Calculated properties

When the reaction cyclo[CH2CHCHCHCHCH]* → C6H6* + H* on Ru(10-15) is calculated with harmonic transition-state theory on rev-vdW-DF2 (remark: this method missed its lab check on barriers), the log10 k_fwd (s⁻¹) at 200 °C is 10.6, the log10 k_fwd (s⁻¹) at 300 °C is 10.9, the log10 k_fwd (s⁻¹) at 400 °C is 11.2 and the lg(k_rev/s⁻¹) at 300 °C, site-normalised, unit coverages is 4.6.
We ran harmonic transition-state theory on rev-vdW-DF2 on the reaction Rh(acac)(CO)2* → Rh(CO)2* + acac* on Rh(111) precovered with 5.1 O per nm² (1.57 nm² cell, acac: acetylacetonate) (remark: this method missed its lab check on clean surfaces' barriers; the barrier may be too high, as the path starts above the reactants' lowest state; may be too fast, as any rise to the separated fragments isn't counted) and found that its log10 k_fwd (s⁻¹) at 200 °C is -0.6, its log10 k_fwd (s⁻¹) at 300 °C is 2.0, its log10 k_fwd (s⁻¹) at 400 °C is 3.8 and its log₁₀ of the reaction probability per gas-surface collision at 300 °C, without blocking by the layer is 0.0.
We ran harmonic transition-state theory on optB88-vdW//rev-vdW-DF2 on the reaction MoF6* + BH2* → MoF5* + BH2F* on Mo(110) (remark: the same calculation in rev-vdW-DF2 missed its lab check on barriers; an adsorbed state has a lower form, perhaps behind a barrier; the path may rise further; a lower minimum lies just before the saddle; only an estimate, as no saddle converged; further bonds break past the saddle) and found that its log10 of the forward rate constant in s⁻¹ at 200 °C, per site at unit coverages is 11.4, its log10 of the forward rate constant in s⁻¹ at 300 °C, per site at unit coverages is 11.7 and its log10 of the forward rate constant in s⁻¹ at 400 °C, per site at unit coverages is 11.8.
When the elementary step COH* → CO* + H* at the N/Ti-terminated (100) surface of TiN is calculated with harmonic transition-state theory on rev-vdW-DF2 (remark: this method missed its lab check on barriers), the log10 k_fwd (s⁻¹) at 200 °C is 5.3, the log10 k_fwd (s⁻¹) at 300 °C is 6.5, the log10 k_fwd (s⁻¹) at 400 °C is 7.3 and the lg(k_rev/s⁻¹) at 300 °C, site-normalised, unit coverages is -2.6.
When the reaction WF6* + SiI3* → WF5* + SiFI3* on Si-terminated tetragonal WSi2(112) is calculated with harmonic transition-state theory on RPBE//rev-vdW-DF2 (remark: DFT didn't follow the whole path; further bonds break past the saddle), the log10 of the forward rate constant in s⁻¹ at 200 °C, per site at unit coverages is -0.1, the log10 of the forward rate constant in s⁻¹ at 300 °C, per site at unit coverages is 2.0, the log10 of the forward rate constant in s⁻¹ at 400 °C, per site at unit coverages is 3.6 and the lg(k_rev/s⁻¹) at 300 °C, site-normalised, unit coverages is 6.7.
When splitting of SiCl2CH3* into CH3* + SiCl2* on the mixed nickel/silicon-terminated NiSi(111) surface is calculated with harmonic transition-state theory on r2SCAN+rVV10//rev-vdW-DF2 (remark: the same calculation in rev-vdW-DF2 missed its lab check on barriers), the log10 k_fwd (s⁻¹) at 200 °C is 3.1, the log10 k_fwd (s⁻¹) at 300 °C is 4.8, the log10 k_fwd (s⁻¹) at 400 °C is 5.9 and the lg(k_rev/s⁻¹) at 300 °C, site-normalised, unit coverages is -0.1.
When the surface reaction MoO2(NH2)Br2(ads) + H(ads) → MoO2(NH2)Br(ads) + HBr(ads) on Mo/N-terminated β-Mo2N(001) is calculated with harmonic transition-state theory on r2SCAN+rVV10//rev-vdW-DF2 (remark: the same calculation in rev-vdW-DF2 missed its lab check on barriers; a much lower path may exist; only an estimate, as no saddle converged), the log10 of the forward rate constant in s⁻¹ at 200 °C, per site at unit coverages is -9.2, the log10 of the forward rate constant in s⁻¹ at 300 °C, per site at unit coverages is -5.6, the log10 of the forward rate constant in s⁻¹ at 400 °C, per site at unit coverages is -3.1 and the lg(k_rev/s⁻¹) at 300 °C, site-normalised, unit coverages is 3.1.
We ran harmonic transition-state theory on rev-vdW-DF2 on the reaction Al(CH3CH(CH2)CH3)(EtCp)* → Al(CH3CH(CH2)CH3)* + (EtCp)* on Al/Co-terminated CoAl(110) (remark: this method missed its lab check on barriers; the program warned about an electronic state) and found that its log10 k_fwd (s⁻¹) at 200 °C is 8.2, its log10 k_fwd (s⁻¹) at 300 °C is 9.1 and its log10 k_fwd (s⁻¹) at 400 °C is 9.8.
We ran harmonic transition-state theory on RPBE//rev-vdW-DF2 on the carbon-depositing step CCHCHCHC* → CHCHCHC* + C* on the (111) face of iridium and found that its log10 k_fwd (s⁻¹) at 200 °C is -5.6, its log10 k_fwd (s⁻¹) at 300 °C is -2.5, its log10 k_fwd (s⁻¹) at 400 °C is -0.3 and its lg(k_rev/s⁻¹) at 300 °C, site-normalised, unit coverages is 4.4.